PBEsol on HSE06 geometries run on baddeleyite-type hafnium dioxide, complex formed by a substitutional N impurity at the O site and a Li interstitial defect (N_O–Liᵢ), charge -1, spin 1/2, on the O site with 4 Hf at a mean 2.20 Å, about C1 symmetry, nucleus: Hf with 7 O at 2.04 to 2.26 Å, 5.76 Å from the atom with the most spin (remark: hardly checked against measurements for such a metal; this charge is never the stable one; the orbital term is left out, and may be large; the isotropic part lacks core polarization) finished: Hf-177 isotropic HFCC = 15.4 MHz, ¹⁷⁷Hf anisotropic hyperfine parameter b (A∥ = a + 2b) = -0.69 MHz